Relaxed structures from a DFT study of Al on In's site at the In core of the 30° Shockley partial in InP (F-43m)

They can include metastable forms and reference structures, such as a clean host or a free molecule. Learned potentials proposed many of the starting structures, and made any amorphous part.

The defect in the dipole's cell (AlIn287P288, charge +3, net moment 1 μB), relaxed in r2SCAN:
576
Lattice="22.3452 -20.4671 0.9988 21.172 20.4671 -0.9253 0 0 16.707" pbc="T T T"
P 13.006 9.781 -0.398
In 15.431 10.631 -0.281
In 29.91 10.64 -0.344
P 15.459 13.203 -0.272
P 17.895 6.388 -0.221
P 25.142 6.375 -0.181
In 20.311 7.227 -0.182
In 27.537 7.237 -0.235
P 20.284 9.783 -0.207
P 27.513 9.784 -0.25
In 22.696 10.629 -0.199
P 22.698 13.185 -0.169
In 17.889 14.039 -0.187
In 25.104 14.036 -0.2
P 22.81 2.966 -0.091
In 17.968 3.836 -0.145
In 25.204 3.825 -0.109
P 17.954 16.604 -0.109
P 25.127 16.59 -0.123
In 20.385 17.469 -0.077
In 15.863 0.441 0.043
In 22.954 0.415 0.045
P 13.525 -0.481 0.144
P 18.301 -3.829 0.21
In 20.707 -2.982 0.18
In 13.551 -3.034 0.294
In 27.995 -3.003 0.269
P 30.525 -7.242 0.407
P 32.974 -3.765 0.411
In 11.178 -6.563 0.481
In 32.943 -6.364 0.503
P 11.228 -4.051 0.494
P 8.741 -7.289 0.617
In 6.346 -3.01 0.735
In 35.416 -2.972 0.827
P 6.386 -0.448 0.867
In 4.053 0.465 0.981
P 42.913 -0.435 1.067
In 40.52 0.433 1.112
P 35.625 -0.411 1.201
P 4.405 2.998 1.238
In 6.86 3.825 1.304
P 6.92 6.382 1.423
In 35.959 3.935 1.5
P 35.979 6.466 1.549
P 9.972 -0.639 1.631
In 9.359 7.19 1.623
P 11.893 2.917 1.721
P 33.547 3.157 1.731
In 31.141 7.295 1.71
P 31.137 9.832 1.73
In 11.793 10.648 1.673
P 14.245 6.378 1.771
P 28.761 6.399 1.845
P 16.651 9.789 1.818
In 26.308 10.633 1.846
In 14.303 3.82 1.851
In 28.794 3.852 1.927
P 21.525 6.377 1.915
In 16.667 7.227 1.855
In 23.931 7.227 1.908
P 23.903 9.781 1.888
In 19.072 10.63 1.879
P 19.089 13.192 1.905
P 26.304 13.185 1.875
In 21.506 14.043 1.927
P 19.186 2.976 1.966
P 26.421 2.967 1.984
In 21.594 3.824 1.988
P 21.561 16.602 2.009
In 23.976 17.467 1.99
P 31.31 -0.459 2.125
P 24.187 -0.445 2.137
In 12.244 0.406 2.146
In 19.358 0.428 2.148
In 26.575 0.418 2.12
In 21.942 -16.616 2.231
P 16.958 -0.425 2.193
In 33.54 0.679 2.151
P 19.524 -17.482 2.269
P 22.005 -14.061 2.326
In 24.425 -13.213 2.337
In 21.999 -6.39 2.346
P 21.933 -3.836 2.274
In 17.107 -2.977 2.304
In 24.342 -2.997 2.289
In 17.219 -13.169 2.388
P 24.445 -10.654 2.373
P 17.207 -10.624 2.421
In 19.619 -9.783 2.373
In 26.866 -9.817 2.423
P 26.856 -7.253 2.397
P 19.588 -7.231 2.359
In 14.757 -6.396 2.446
P 14.713 -3.843 2.409
P 29.237 -3.849 2.386
In 31.655 -3.002 2.445
In 29.276 -6.417 2.477
In 9.962 -3.102 2.476
P 31.725 -10.698 2.57
In 12.377 -9.805 2.563
P 12.36 -7.262 2.606
P 34.163 -7.236 2.613
In 7.534 -6.438 2.714
In 36.597 -6.423 2.815
P 7.559 -3.888 2.773
In 7.816 0.424 2.801
P 36.661 -3.852 2.891
In 39.109 -3.019 2.991
P 2.955 -0.44 3.084
In 0.568 0.436 3.128
P 39.352 -0.463 3.2
In 36.999 0.427 3.256
P 8.133 2.923 3.377
P 37.116 2.986 3.541
In 10.592 3.715 3.749
P 10.583 6.3 3.734
In 34.781 7.297 3.655
In 32.338 4.016 3.822
P 32.353 6.528 3.803
In 13 7.199 3.841
P 13.005 9.776 3.78
In 29.926 10.661 3.833
In 27.547 7.249 3.937
P 27.526 9.798 3.926
In 15.43 10.622 3.9
P 15.458 13.191 3.913
P 15.529 2.969 3.978
P 30.019 2.988 4.002
In 17.953 3.819 4.038
P 17.887 6.377 3.958
P 25.152 6.381 3.995
In 20.305 7.224 3.996
P 20.284 9.783 3.97
In 22.697 10.635 3.978
P 22.711 13.195 4.008
In 17.884 14.03 3.997
In 25.122 14.054 3.977
P 22.818 2.969 4.085
In 25.21 3.828 4.066
P 17.945 16.593 4.084
P 25.184 16.614 4.054
In 20.371 17.458 4.108
P 27.744 -0.461 4.246
P 20.597 -0.435 4.226
In 15.668 0.425 4.244
In 22.988 0.42 4.221
In 30.097 0.431 4.207
P 23.126 -17.477 4.317
In 25.552 -16.617 4.331
In 18.349 -16.604 4.371
P 25.626 -14.061 4.43
In 20.812 -13.197 4.421
P 23.21 -7.242 4.442
P 25.566 -3.851 4.396
P 18.324 -3.835 4.386
In 20.725 -2.986 4.358
In 27.978 -3.012 4.447
P 13.227 -0.435 4.371
P 18.398 -14.051 4.461
In 28.053 -13.221 4.502
P 28.087 -10.657 4.523
P 20.817 -10.642 4.459
In 16.01 -9.783 4.521
In 23.233 -9.799 4.458
P 15.98 -7.238 4.517
In 18.384 -6.387 4.451
In 25.627 -6.41 4.474
In 13.479 -2.984 4.476
P 13.607 -10.639 4.617
In 30.515 -9.821 4.639
P 30.527 -7.242 4.582
P 32.982 -3.765 4.574
In 11.115 -6.351 4.668
In 32.946 -6.363 4.676
P 11.059 -3.764 4.687
P 8.736 -7.258 4.795
In 6.431 -3.004 4.904
In 35.441 -3.015 4.978
P 6.72 -0.443 4.994
In 4.274 0.423 5.128
P 35.785 -0.467 5.342
P 42.879 -0.449 5.267
In 40.508 0.437 5.322
In 33.552 0.676 5.332
P 4.438 2.977 5.405
In 6.881 3.807 5.462
In 35.979 3.935 5.639
P 6.929 6.37 5.586
P 35.986 6.466 5.725
In 9.362 7.19 5.792
In 11.793 10.648 5.849
P 11.842 2.883 5.929
P 33.575 3.139 5.862
In 31.134 7.314 5.909
P 31.134 9.846 5.917
In 14.274 3.79 6.04
P 14.231 6.355 5.952
P 28.759 6.403 6.023
In 16.656 7.214 6.033
P 16.646 9.779 5.999
In 26.307 10.628 6.021
P 19.193 2.977 6.14
In 28.794 3.855 6.071
P 21.527 6.377 6.089
In 23.933 7.226 6.081
P 23.902 9.779 6.063
In 19.069 10.624 6.056
P 19.09 13.187 6.085
P 26.298 13.178 6.057
In 21.508 14.042 6.102
P 26.42 2.969 6.164
In 21.599 3.824 6.162
P 21.566 16.602 6.183
In 23.98 17.476 6.152
P 16.979 -0.433 6.292
P 24.175 -0.445 6.338
P 31.454 -0.403 6.275
In 19.373 0.428 6.287
In 26.558 0.42 6.326
P 19.52 -17.477 6.449
In 21.937 -16.61 6.413
P 22.004 -14.056 6.504
In 24.422 -13.201 6.516
P 24.446 -10.644 6.55
P 19.586 -7.23 6.545
In 21.998 -6.391 6.527
P 14.715 -3.851 6.536
P 21.932 -3.836 6.461
In 17.107 -2.984 6.461
In 24.341 -2.998 6.471
In 17.225 -13.168 6.561
P 17.209 -10.623 6.605
In 19.621 -9.782 6.554
In 26.869 -9.809 6.603
P 26.864 -7.244 6.573
In 14.763 -6.401 6.603
In 29.285 -6.405 6.649
P 29.255 -3.833 6.554
In 31.672 -2.961 6.597
In 12.106 0.4 6.567
P 31.726 -10.699 6.744
In 12.378 -9.806 6.696
P 12.363 -7.265 6.696
P 34.161 -7.236 6.79
In 7.529 -6.455 6.907
In 9.927 -3.102 6.916
In 36.596 -6.428 6.997
P 7.528 -3.909 6.995
P 36.653 -3.855 7.078
In 39.098 -3.013 7.176
P 2.982 -0.429 7.186
In 7.675 0.44 7.226
In 0.588 0.435 7.27
P 39.306 -0.452 7.401
In 36.955 0.482 7.451
P 8.088 2.959 7.579
P 9.93 -0.63 7.74
P 37.112 3.018 7.714
In 34.776 7.316 7.822
In 10.56 3.735 7.945
P 10.574 6.315 7.913
In 32.342 3.948 7.957
P 32.369 6.477 7.971
In 12.996 7.204 8.018
P 13.006 9.781 7.956
In 29.912 10.639 8.023
P 17.895 6.389 8.134
In 27.539 7.237 8.115
P 20.284 9.783 8.148
P 27.514 9.784 8.105
In 15.431 10.628 8.08
P 15.458 13.2 8.099
P 15.558 2.974 8.151
P 30.006 3.008 8.17
In 17.968 3.836 8.209
In 25.206 3.825 8.244
P 25.144 6.376 8.175
In 20.311 7.228 8.171
In 22.696 10.629 8.154
P 22.698 13.185 8.186
In 17.887 14.038 8.174
In 25.104 14.036 8.154
P 25.127 16.589 8.233
In 30.174 0.472 8.329
P 22.812 2.966 8.265
P 17.951 16.604 8.262
In 20.383 17.468 8.286
P 20.555 -0.429 8.413
P 27.817 -0.45 8.411
In 15.863 0.441 8.397
In 22.958 0.416 8.412
P 23.133 -17.478 8.489
In 25.562 -16.619 8.493
In 20.709 -2.981 8.536
P 13.525 -0.48 8.498
In 18.357 -16.599 8.552
P 25.629 -14.062 8.597
P 18.401 -14.048 8.638
In 20.815 -13.195 8.6
P 20.823 -10.641 8.637
In 23.238 -9.796 8.638
P 23.219 -7.239 8.619
In 18.371 -6.38 8.63
In 25.635 -6.403 8.649
P 18.303 -3.826 8.565
P 25.582 -3.842 8.572
In 13.551 -3.033 8.649
In 27.996 -3.006 8.615
In 28.06 -13.233 8.67
P 28.088 -10.665 8.697
In 15.995 -9.776 8.697
P 15.961 -7.226 8.698
P 32.964 -3.768 8.743
P 13.581 -10.609 8.793
In 30.514 -9.826 8.814
P 30.523 -7.245 8.757
In 11.178 -6.563 8.837
P 11.228 -4.05 8.848
In 32.94 -6.367 8.85
P 8.742 -7.29 8.977
In 6.347 -3.011 9.089
In 35.413 -3.026 9.156
P 6.386 -0.448 9.223
In 4.053 0.464 9.341
P 42.908 -0.436 9.443
P 35.705 -0.454 9.503
In 40.515 0.432 9.504
P 4.405 2.998 9.594
In 6.86 3.825 9.658
In 35.989 3.945 9.82
P 6.92 6.382 9.777
P 35.983 6.471 9.892
P 9.972 -0.639 9.984
In 33.549 0.672 9.962
In 9.359 7.191 9.977
In 11.793 10.649 10.026
P 11.893 2.918 10.075
P 33.571 3.153 10.054
P 14.245 6.379 10.124
In 31.153 7.277 10.083
P 31.142 9.817 10.096
In 14.303 3.821 10.205
P 28.763 6.404 10.201
In 16.667 7.227 10.211
P 16.651 9.789 10.178
P 23.903 9.781 10.241
In 19.073 10.63 10.234
In 26.307 10.633 10.2
P 26.305 13.185 10.229
P 19.186 2.976 10.32
P 26.424 2.966 10.339
In 21.593 3.824 10.341
In 28.791 3.861 10.255
P 21.524 6.378 10.268
In 23.93 7.228 10.26
P 19.09 13.191 10.263
In 21.507 14.042 10.282
In 23.976 17.467 10.345
P 21.562 16.601 10.367
P 16.956 -0.426 10.547
P 24.21 -0.44 10.501
P 31.39 -0.438 10.481
In 12.243 0.407 10.5
In 19.356 0.428 10.504
In 26.605 0.419 10.492
P 19.522 -17.48 10.629
In 21.943 -16.616 10.59
P 21.94 -3.832 10.629
In 24.35 -2.994 10.645
P 22.005 -14.06 10.682
In 17.226 -13.166 10.735
In 24.426 -13.211 10.692
P 24.446 -10.651 10.727
In 19.622 -9.781 10.726
P 19.59 -7.229 10.713
P 26.861 -7.248 10.75
In 22.002 -6.388 10.7
P 29.247 -3.838 10.734
In 17.107 -2.978 10.659
P 17.209 -10.622 10.773
In 26.868 -9.813 10.777
In 14.756 -6.398 10.8
In 29.281 -6.412 10.827
P 14.713 -3.845 10.764
In 9.962 -3.102 10.83
In 31.67 -3.005 10.787
P 31.725 -10.697 10.924
In 12.378 -9.809 10.917
P 12.36 -7.265 10.961
P 34.159 -7.234 10.966
In 7.534 -6.438 11.071
P 7.559 -3.888 11.128
In 36.589 -6.411 11.179
In 7.819 0.425 11.154
P 36.633 -3.83 11.266
In 39.086 -3.012 11.35
P 2.953 -0.44 11.445
In 0.567 0.436 11.495
P 39.26 -0.446 11.574
In 36.907 0.488 11.638
P 8.134 2.924 11.73
P 37.104 3.022 11.898
In 34.785 7.282 12.006
In 10.593 3.716 12.103
P 10.584 6.302 12.087
P 13.005 9.78 12.134
In 32.336 3.927 12.178
P 32.376 6.452 12.163
In 13 7.202 12.195
In 29.927 10.657 12.19
P 15.528 2.969 12.331
P 17.887 6.376 12.311
P 25.15 6.382 12.348
In 20.304 7.224 12.349
In 27.544 7.25 12.291
P 20.285 9.782 12.324
P 27.525 9.798 12.28
In 15.428 10.63 12.256
In 22.698 10.634 12.331
P 15.453 13.203 12.272
In 25.123 14.053 12.33
P 22.818 2.969 12.437
P 29.997 3.005 12.355
In 17.952 3.818 12.391
In 25.209 3.831 12.417
P 22.713 13.193 12.361
In 17.882 14.037 12.35
P 17.936 16.602 12.436
P 25.187 16.613 12.406
In 20.365 17.461 12.461
P 20.599 -0.436 12.579
P 27.829 -0.448 12.607
In 15.665 0.425 12.597
In 22.99 0.42 12.574
In 30.187 0.478 12.569
P 23.125 -17.477 12.676
In 18.355 -16.597 12.729
In 25.552 -16.616 12.687
P 18.325 -3.837 12.739
In 20.725 -2.987 12.711
P 13.225 -0.436 12.725
P 25.626 -14.059 12.785
P 18.394 -14.046 12.815
In 20.811 -13.194 12.776
P 20.818 -10.639 12.813
In 23.235 -9.795 12.812
P 23.216 -7.236 12.796
In 18.383 -6.39 12.805
In 25.635 -6.402 12.828
P 25.584 -3.84 12.751
In 13.478 -2.985 12.83
In 28 -3.005 12.802
In 28.052 -13.22 12.857
P 28.086 -10.655 12.877
In 16.007 -9.791 12.874
P 15.979 -7.244 12.871
P 30.522 -7.241 12.936
P 32.959 -3.775 12.93
P 13.604 -10.654 12.97
In 30.513 -9.821 12.993
In 11.115 -6.354 13.023
In 32.941 -6.373 13.032
P 11.059 -3.767 13.04
P 8.737 -7.261 13.15
In 6.433 -3.002 13.257
In 35.387 -2.975 13.343
P 6.726 -0.442 13.347
In 4.281 0.424 13.481
P 42.845 -0.444 13.621
P 35.528 -0.37 13.688
In 40.466 0.441 13.681
P 4.442 2.978 13.758
In 6.884 3.809 13.815
P 6.931 6.372 13.939
In 35.963 3.914 14.016
P 35.967 6.445 14.087
In 9.364 7.192 14.145
Al 33.541 0.702 14.212
P 33.565 3.011 14.246
In 11.795 10.652 14.203
P 11.843 2.883 14.282
P 14.231 6.356 14.306
In 31.145 7.286 14.256
P 16.648 9.779 14.349
P 31.138 9.824 14.264
In 14.275 3.79 14.394
In 28.78 3.864 14.442
P 21.526 6.377 14.442
P 28.758 6.406 14.376
In 16.656 7.214 14.386
In 23.931 7.226 14.435
P 23.901 9.778 14.417
In 19.07 10.625 14.408
In 26.305 10.628 14.375
P 19.092 13.187 14.433
P 26.298 13.178 14.41
P 19.192 2.975 14.492
P 26.414 2.966 14.514
In 21.598 3.824 14.514
In 21.509 14.042 14.453
P 21.568 16.602 14.53
In 23.982 17.476 14.502
P 16.976 -0.435 14.644
In 19.369 0.426 14.637
P 24.188 -0.445 14.682
P 31.538 -0.37 14.666
In 26.575 0.418 14.667
P 19.512 -17.476 14.809
In 21.933 -16.608 14.769
P 21.935 -3.837 14.813
In 17.105 -2.986 14.814
In 24.345 -2.998 14.823
P 22.001 -14.054 14.858
In 17.212 -13.181 14.919
In 24.421 -13.198 14.87
P 24.448 -10.64 14.903
In 19.615 -9.788 14.908
P 19.585 -7.234 14.898
P 26.871 -7.235 14.928
In 21.998 -6.393 14.881
P 14.713 -3.855 14.889
P 29.273 -3.813 14.916
In 12.106 0.4 14.921
P 17.202 -10.634 14.96
In 26.872 -9.802 14.957
P 12.362 -7.273 15.049
In 14.761 -6.406 14.957
In 29.294 -6.393 15.008
In 31.698 -2.966 14.979
P 31.728 -10.696 15.098
In 12.377 -9.815 15.05
P 34.16 -7.232 15.145
In 7.528 -6.452 15.258
In 36.586 -6.396 15.347
P 7.529 -3.907 15.348
In 9.927 -3.102 15.269
P 36.627 -3.813 15.429
In 39.082 -3.001 15.525
P 2.983 -0.428 15.532
In 0.59 0.437 15.608
In 7.678 0.442 15.579
P 39.224 -0.435 15.744
In 36.854 0.49 15.832
P 8.09 2.96 15.932
P 9.931 -0.63 16.095
P 37.095 3.022 16.091
In 34.77 7.307 16.19
In 10.561 3.736 16.299
In 32.337 3.916 16.344
P 10.575 6.316 16.266
P 32.368 6.451 16.322
In 12.997 7.205 16.372
P 15.558 2.974 16.504
P 29.991 3.006 16.529
In 30.173 0.476 16.706
P 23.135 -17.477 16.839
In 25.564 -16.618 16.845
P 20.552 -0.431 16.76
P 27.813 -0.449 16.756
In 18.344 -16.599 16.911
P 25.63 -14.061 16.95
P 25.581 -3.843 16.925
P 18.394 -14.049 16.995
In 20.809 -13.196 16.955
In 28.061 -13.232 17.023
P 20.82 -10.642 16.99
In 23.236 -9.797 16.991
P 23.218 -7.24 16.972
In 18.369 -6.383 16.983
In 25.634 -6.403 17.004
P 28.089 -10.664 17.05
P 13.578 -10.616 17.148
In 15.992 -9.781 17.053
P 15.959 -7.231 17.051
In 30.515 -9.824 17.168
